DFT results

compound; functional; shortest C-Cu distance (adsorbate C, surface Cu) [Å]; shortest O-Cu distance (adsorbate O, surface Cu) [Å]; longest C-C bond length in the adsorbate [Å]; C–H bond length in the adsorbate [Å]; C–O bond length in the adsorbate [Å]
CCCH₂O on Cu(111); rev-vdW-DF2; 1.92; 2.01; 1.46; 1.11; 1.43